Computed values

r²SCAN+rVV10 run on lone K adatom on a suspended h-BN sheet, one layer thick, with a tetravacancy of one N and its three neighbours, its 6 edge atoms each saturated with one H, at the energy maximum along the penetration reaction coordinate finished: minimum K–B distance = 3.02 angstrom, energy penalty for distorting the sheet = 1.19 eV